First-principles data

Q: What does ωB97X-D3(BJ) give for gaseous Cr(CO)5 (name: pentacarbonylchromium)?
A: The Hirshfeld charge on the Cr atom is 0.29 e, the least positive Hirshfeld charge on one carbonyl ligand is -0.11 e and the most positive Hirshfeld charge on one carbonyl ligand is -0.04 e.

Q: What does PBE0-D3(BJ)//ωB97X-D3(BJ) give for gaseous ZrCl(OMe)3 (name: chlorotrimethoxozirconium) (remark: not checked against measurements; the ion is at best metastable)?
A: The anion vertical detachment energy is 1.43 eV.

Task: estimate the HSE06 on r2SCAN geometries result for an O atom (bonded to 2 In and 2 Ga; 3.65 Å from the defect) at interstitial H (charge +1; as a hydroxyl; nearest metals In at 2.5 Å, In at 2.7 Å, Ga at 3.0 Å, In at 3.2 Å and In at 3.3 Å) in amorphous In-Ga-Zn oxide (In:Ga:Zn = 1:4:1) (remark: such values missed their lab check; a learned potential made the glass).
Answer: quadrupole coupling C_Q of ¹⁷O -2.38 MHz

Q: What does HSE06 on r2SCAN geometries give for a Zn atom (bonded to 4 O at 1.96 to 2.10 Å) (the lower in coupling of 2 such) in amorphous In-Zn mixed oxide with a molar In-to-Zn ratio of 1:3 (quenched structure 4, no defects) (remark: such values missed their lab check; a learned potential made the glass)?
A: The quadrupole coupling C_Q of ⁶⁷Zn is 16.4 MHz.

Q: What does a collision-limit estimate on ωB97M(2)//PBE0-D3(BJ) give for the gas-phase reaction GaHCl2 → GaHCl + Cl (remark: not checked against measurements)?
A: The log10 of an upper bound on the high-pressure rate constant in s⁻¹ (200 °C) is -29.9, the log10 of an upper bound on the high-pressure rate constant in s⁻¹ (300 °C) is -21.7 and the log10 of an upper bound on the high-pressure rate constant in s⁻¹ (400 °C) is -16.0.

Q: What does r2SCAN+rVV10 on rev-vdW-DF2 geometries give for an ordered monolayer of the alcohol C12H26O (R-OH → RO* + H*, R = dodecyl, H* on a surface anion) on bare (0001) surface of α-Al2O3 (2.56 molecules/nm², 1 per cell) (remark: not checked against measurements)?
A: The reaction energy per molecule (from the uncoated surface and the gas, negative if favourable) is -2.66 eV.

Q: What does RPBE on rescaled r2SCAN geometries give for an additional C atom in a-W2N (in one cell, at the highest saddle of the easiest endless path, with nearby atoms W 1.97, W 2.05, W 2.13, W 2.13, W 2.13 Å away, without zero-point energy) (remark: not checked against measurements; for H in metallic glasses such barriers are mostly above the measured ones; a learned potential made the glass)?
A: The activation energy of permeation (per atom, from diamond) is 2.07 eV and the activation energy of diffusion is 2.32 eV.

Q: What does HSE06-D3//r2SCAN+rVV10 give for HCl on OH/H-terminated Ge(100)-(2×1), one of each per dimer, with the OH groups all on one side of the dimer row (coverage 0.78 per nm², reacted: split into Cl (on Ge) and OH2 (with OH from the surface, unbound), 1 Cl-H bond opened) (remark: not checked against measurements; other products may be lower)?
A: The reactive adsorption energy from the gas (negative if exothermic) is -1.28 eV.

Task: estimate the LAK on r2SCAN geometries result for an In atom (bonded to 5 O at 2.07 to 2.31 Å) in amorphous oxide with a metal composition of In:Ga:Zn = 5:1:3 (quenched structure 2, no defects) (remark: such values missed their lab check, which had only other elements; a learned potential made the glass).
Answer: quadrupole coupling C_Q of ¹¹⁵In -166 MHz

Q: What does r2SCAN-D4//ωB97X-D3(BJ) give for the gas-phase dissociative electron attachment e⁻ + GaHEt → GaH + C2H5⁻ (remark: not checked against measurements)?
A: The thermochemical threshold energy at 0 K is 1.73 eV.

Q: What does TASK on r2SCAN geometries give for β-Ga2O3 (C2/m) with Ge on 8.33% of the Ga sites (3.2×10²¹ cm⁻³) (periodic array of neutral dopants, site beside 4 O, at the undoped r2SCAN lattice, site symmetry m, no spin-orbit coupling) (remark: the same calculation in HSE06 missed its lab check; another form is close in energy, and other methods may prefer it)?
A: The optical effective mass of the electrons is 0.565 m_e and the unscreened plasma energy is 2.78 eV.

Task: estimate the PBEsol ΔSCF on r2SCAN+rVV10 geometries result for a surface Si atom (bonded to 3 Si, and to Cl of the adsorbate; 0.4 Å below the adsorbate-free surface's top heavy atom; one of 3 alike) beside reacted GaCl3 (split into Ga (on Si) and 3 × Cl (on Si)) on bare Si(100), with buckled dimers (p(2×2)) (coverage 0.85 per nm²) (remark: its lab check passed, but had no case like this; other products may be lower).
Answer: core-level Si 2p3/2 binding energy (from the vacuum level of the adsorbate-free surface, calibrated to one measured line) 105.14 eV and core-level Si 2p3/2 binding-energy shift (relative to the substrate's own line) 0.80 eV

Task: estimate the ωB97X-D3(BJ) result for gaseous GeBrI2⁻ (singlet, anion of: bromodiiodogermyl radical).
Answer: Ge-Br distance 2.436 Å, Ge-I distance (center to ligand) 2.642 Å, smallest Br-Ge-I angle 97 degrees, largest Br-Ge-I angle 98 degrees and I-Ge-I angle 98 degrees

Q: What does LDA on r2SCAN geometries give for the I2 stacking fault on (0001) in InN (P63mc) (with 10×10²⁰ free electrons per cm³) (remark: not checked against measurements)?
A: The fault energy is 57.3 mJ/m².

Q: What does r2SCAN + harmonic transition-state theory give for a dangling orbital on arsenic back-bonded to two Ga atoms close to where Al2O3 meets the As-terminated (001) face of GaAs (0.7 Å into the GaAs from interface 1, the upper As-terminated (001) face of GaAs against Al2O3, total charge 0, reaction: among the atoms of As• + HF, a step that breaks As-As, O-Al and F-H and forms As-H, As-As and Al-F) (remark: one path at one site in one model; a more direct path may be much lower; may include a change elsewhere in the stack; the start was held apart, and is no minimum; only H's modes are counted; no tunnelling; not checked against measurements)?
A: The kinetic isotope effect on the forward rate, hydrogen over deuterium (at 125 °C) is 1.2 and the kinetic isotope effect on the forward rate, hydrogen over deuterium (at 400 °C) is 1.2.

Task: estimate the ωB97M-V//ωB97X-D3(BJ) result for gaseous RhF(NH2) (name: amidofluororhodium) (remark: not checked against measurements; a ground state's spin is unsure; spin-contaminated).
Answer: vertical ionization energy 9.30 eV

Task: estimate the rev-vdW-DF2 result for solid Cu(C7H10)(tfac) (C7H10 has SMILES C=C(C)C#CCC) (molecular crystal in the P-1 structure, primitive cell of 2 formula units) (remark: this method missed its lab check on differences between like compounds; probably too high, as the crystal has no thermal expansion or disorder).
Answer: sublimation entropy at 298 K and 1 bar 251 J/(mol K)

Q: What does rev-vdW-DF2 give for the reaction AlH(N(CH3)3)* → Al(N(CH3)3)* + H* on Al-terminated θ-CuAl2(001) (remark: the surface itself rearranges)?
A: The Al-H distance in the transition state (breaking bond) is 2.49 Å, the magnitude of the transition state's imaginary frequency (rigid slab) is 71 cm-1 and the zero-point correction to the forward barrier is -0.03 eV.

Task: estimate the ωB97M-V//ωB97X-D3(BJ) result for the gas-phase insertion pathway from TiF4 + SiCl2 to Ti(SiCl2F)F3 (remark: this method missed its lab check on activation energies; a lower saddle may exist).
Answer: activation enthalpy at 298 K (from separated reactants, singlet path) 5.0 kJ/mol

Q: What does DD-PBE0 on HSE06 geometries give for the N_C-P_C associate in 4H-carborundum (P6_3mc) (4H polytype, charge +1, spin 1/2, on the hexagonal site of C and the hexagonal site of C, about C1 symmetry, nucleus: C with 4 Si at 1.87 to 1.89 Å, 3.26 Å from the atom with the most spin) (remark: sensitive to the k-mesh; rough, as it's sensitive to the k-mesh)?
A: The isotropic ¹³C hyperfine coupling a is 24.2 MHz and the axial ¹³C hyperfine coupling b (A∥ = a + 2b) is 1.64 MHz.

Q: What does ωB97X-D3(BJ) give for the gas-phase reaction Ru(C2H5)Cp(CO)2 + Si(NH2)4 → Ru(NH2)Cp(CO)2 + Si(NH2)3(CH2CH3) (second reactant: a molecular model of an amino group; surface modeled: silicon nitride) (remark: another of the model's groups binds in the highest saddle, which may lie too low)?
A: The activation entropy at 298 K and 1 bar (from separated reactants, singlet path) is -215.1 J/(mol K) and the zero-point contribution to the activation enthalpy (from separated reactants, singlet path) is 12.5 kJ/mol.

Q: What does r2SCAN molecular dynamics give for one impact of a neutral 8 eV He atom on bare (100) face of W (incident along the normal, on a line that passes 0.46 Å from W at the top and 1.80 Å from W 1.5 Å below the top, slab at 0 K, at the moment of the greatest force on the projectile) (remark: one trajectory, not a mean)?
A: The force on the projectile is 33.1 eV/Å, the distance from the projectile to the nearest W atom is 1.25 Å, the depth of the projectile (below the host's highest atom, negative above it) is -1.14 Å and the kinetic energy of the projectile is 0.82 eV.

Task: estimate the optB88-vdW//r2SCAN+rVV10 result for the reaction O-H* + Hf(MeCp)2Me2 → O-Hf(MeCp)2Me* + CH4 (Hf(MeCp)2Me2 = dimethylbis(methylcyclopentadienyl)hafnium) at a full inhibitor layer of aniline (bound by aniline + OH* → C6H6N* + H2O; 4.2 per nm²), less one molecule per cell, on amorphous HfO2 with 6.7 OH/nm² (in-plane cell area 1.19 nm²) (remark: not checked against measurements; a surface atom is drawn up, over an unknown barrier; an unconfirmed saddle; one patch of a glass that a learned potential made).
Answer: transition-state energy (relative to the separated reactants) 0.98 eV, activation barrier (from the adsorbed state) 2.03 eV and shift of the transition-state energy by the inhibitor (inhibited less uninhibited surface, each at its best site) 1.57 eV

Q: What does HSE06 on r2SCAN+rVV10 geometries give for a Pca2_1 ZrO2 (100) slab in vacuum (6 cation layers) (polar axis [001], 1 added O (peroxo) per side per 26 Å² cell) (remark: not checked against measurements)?
A: The energy of the crystal that it was cut from relative to the bulk monoclinic (P21/c) phase is 62.7 meV per cation.

Q: What does B2GP-PLYP-D3(BJ)//ωB97X-D3(BJ) give for gaseous RuO(OH)2⁺ (doublet, cation of: dihydroxooxoruthenium) (remark: spin-contaminated)?
A: The electronic energy of the quartet relative to the doublet is 0.03 eV.

Task: estimate the HSE result for single F adatom on a freestanding 1T-SnS2 monolayer (remark: the same atoms are lower as another defect; one charge is never the lowest in HSE06 (negative U); such values missed their lab check).
Answer: transition level above valence band (+1/0) 1.58 eV, transition level below conduction band (+1/0) 0.95 eV, transition level relative to the vacuum level (+1/0) -5.87 eV, transition level above valence band (0/-1) 1.26 eV, transition level below conduction band (0/-1) 1.26 eV and transition level relative to the vacuum level (0/-1) -6.18 eV

Task: estimate the r²SCAN result for an O atom (bonded to 2 In, 1 Ga and 1 Zn; 2.78 Å from the defect) at an O vacancy (charge +2; the missing O was bonded to 2 In and 2 Zn; nearest metals Zn at 2.3 Å, Zn at 3.1 Å, In at 3.1 Å and In at 3.2 Å) in low-density a-InGaZnO4 (ρ = 5.24 g/cm³) (remark: such values missed their lab check; a learned potential made the glass).
Answer: quadrupole coupling C_Q of ¹⁷O 1.62 MHz and field-gradient asymmetry η 0.48

Q: What does CCSD(T)//ωB97X-D3(BJ) give for the silylation channel of the gas-phase AlCl3 + Si2H6 reaction leading to Al(SiH3)Cl2 + SiH3Cl (remark: not checked against measurements)?
A: The reaction enthalpy at 298 K is 54.1 kJ/mol.

Task: estimate the ωB97X-D3(BJ) result for the gas-phase transition state leading from Al(CH3)3 + SiCl(OSiH3)3 to Al(CH3)2Cl + Si(CH3)(OSiH3)3 (singlet path; second reactant: a molecular model of a chloride; surface modeled: silica).
Answer: Si-C distance (forming bond) 2.25 Å and Si-C Mayer bond order (forming bond) 0.52

Task: estimate the r²SCAN result for an In atom (bonded to 6 O at 2.06 to 2.34 Å) in amorphous oxide with a metal composition of In:Ga:Zn = 2:1:3 (quenched structure 1, no defects) (remark: such values missed their lab check, which had only other elements; a learned potential made the glass).
Answer: quadrupole coupling C_Q of ¹¹⁵In -155 MHz and field-gradient asymmetry η 0.45

Q: What does scalar-relativistic PBE0 give for a single gas-phase pair of neutral Mg and V atoms (most stable electronic state found, E = 0 for the dissociated atoms) (remark: not checked against measurements)?
A: The interaction energy (1.6 Å apart) is 6.538 eV, the interaction energy (1.8 Å apart) is 3.350 eV, the interaction energy (2 Å apart) is 1.585 eV, the interaction energy (2.2 Å apart) is 0.472 eV, the interaction energy (2.4 Å apart) is -0.111 eV and the interaction energy (2.6 Å apart) is -0.379 eV.

Task: estimate the BEEF-vdW on rev-vdW-DF2 geometries result for an ordered monolayer of the carboxylic acid C7H6O2 (R-COOH → RCOO* + ½ H2, R = phenyl) on bare Co(0001) (remark: not checked against measurements; a small difference, which magnifies errors).
Answer: reaction energy per added molecule (on going from 3.17 to 3.81 per nm², negative if favourable) -1.4 eV and reaction energy per added molecule (on going from 3.81 to 4.76 per nm², negative if favourable) -1.1 eV